Calculated properties

We ran MACE-MPA-0+D3(BJ) (machine-learned potential) on ZnCS₃ [R3̄c] and found that its volume per atom is 16.9 Å3/atom.